Simulation summary

[DFT-r2SCAN] Zr2Ti2N3 (No. 12): average volume per atom = 12.3 Å3/atom
[DFT-r2SCAN] LaMn2N3 (No. 71): D_calc = 6.80 g/cm³, atomisation energy per atom = 5.11 eV/atom, density of states at the Fermi energy = 0.022 per eV per atom
[DFT-r2SCAN] W2CrCu3 (No. 28): D_calc = 12.57 g/cm³, energy above the lowest-energy combination of other phases = 90 meV atom⁻¹, atomisation energy per atom = 5.09 eV/atom, density of states at the Fermi energy = 0.30 per eV per atom
[r2SCAN+U] MgMoO3 (No. 9): energy gain of the most stable altermagnetic configuration over the lowest non-altermagnetic one = -23.9 meV per magnetic atom
[r2SCAN+rVV10] UReO6 (No. 4): D_calc = 8.16 g/cm³, energy above the lowest-energy combination of other phases = 24 meV atom⁻¹, atomisation energy per atom = 6.37 eV/atom, density of states at the Fermi energy = 0.16 per eV per atom
[DFT-r2SCAN] BaMo2O7 (No. 2): heat of formation = -2.47 eV/atom
[r2SCAN+rVV10] MgMn2Te3 (No. 119): average volume per atom = 31.7 Å3/atom
[DFT-r2SCAN] Co3NiIr5Pt (No. 6): highest magnetic moment on any atom = 2.14 μB, Js = 0.79 T, modulus of the electron spin polarization P(EF) = 16 %, energy advantage of parallel spin alignment over the best alternative arrangement = 7 meV per magnetic atom
[DFT-r2SCAN] AgMg2(PO4)2 (P-1) (remark: the magnetic order is undecided): magnetization M = 0.00 Bohr magnetons per atom
[DFT-PBEsol] NiGa(100) slab (No. 198), treated as non-magnetic: surface energy γ = 1.62 J m-2
[r2SCAN+rVV10] YNbF6 (No. 2): magnetization M = 0.00 Bohr magnetons per atom
[DFT-r2SCAN] InMoN2 (No. 12): heat of formation = -0.26 eV/atom
[diffusion Monte Carlo on cohesion (with LDA's fixed nodes)] Ba2Si5N8 (No. 31): cohesive energy E_coh from diffusion quantum Monte Carlo = 5.77 eV/atom
[DFT-r2SCAN] Sr2AuGaS4 (No. 25), treated as non-magnetic: heat of formation = -1.49 eV/atom
[DFT-r2SCAN] Cr2Sn (No. 69): heat of formation = 0.15 eV/atom
[r2SCAN+rVV10] Y3RuSb6 (No. 4): magnetization M = 0.00 Bohr magnetons per atom